DFT results

- CoSn4 [Fdd2]: r2SCAN meta-GGA free-carrier plasma frequency 3.62 eV, √⟨v_F²⟩ 4.97 ×10⁵ m/s, bulk resistivity × electron mean free path 20.3 ×10⁻¹⁶ Ω m², plasma frequency along the direction where it is lowest 2.97 eV, maximum Drude plasma frequency 4.38 eV, ρλ along the most favorable axis 14.5 ×10⁻¹⁶ Ω m²
- Li4Cu3Cr3Sb2O16 [Cm]: r2SCAN+U free-carrier plasma frequency 0.47 eV, √⟨v_F²⟩ 0.85 ×10⁵ m/s, bulk resistivity × electron mean free path 211 ×10⁻¹⁶ Ω m², plasma frequency along the direction where it is lowest 0.34 eV, maximum Drude plasma frequency 0.54 eV, ρλ along the most favorable axis 171 ×10⁻¹⁶ Ω m²
- EuBe13 [Fm-3c]: r2SCAN meta-GGA free-carrier plasma frequency 2.85 eV, √⟨v_F²⟩ 3.62 ×10⁵ m/s, bulk resistivity × electron mean free path 24.9 ×10⁻¹⁶ Ω m², transport spin polarization 1 %
- Y4CuAg3 [P4/mmm]: r2SCAN meta-GGA free-carrier plasma frequency 4.75 eV, √⟨v_F²⟩ 6.03 ×10⁵ m/s, bulk resistivity × electron mean free path 13.4 ×10⁻¹⁶ Ω m², plasma frequency along the direction where it is lowest 4.47 eV, maximum Drude plasma frequency 4.88 eV, ρλ along the most favorable axis 12.3 ×10⁻¹⁶ Ω m²